Calculated properties

Compound; Symmetry; System; Functional; Remark; Result
ZrTiSi; P4/nmm; neutral zirconium-on-titanium antisite defect (Zr_Ti), 24-atom cell; PBEsol; -; density of electronic states g(E) within roughly 0.4 eV on either side of the Fermi level 0.811 states/eV per atom
Y2Ni4ZnAs3; P-4m2; -; r2SCAN; -; density of electronic states g(E) within roughly 0.4 eV on either side of the Fermi level 0.529 states/eV per atom
FeCo4Al3; P4/mmm; -; PBEsol; without LO-TO splitting; highest optical phonon frequency at Γ 403 cm^-1
InSn3Se4; P4/mmm; (110) surface, 11.8 Å film; HSE06; -; theoretical E_g 0.0 eV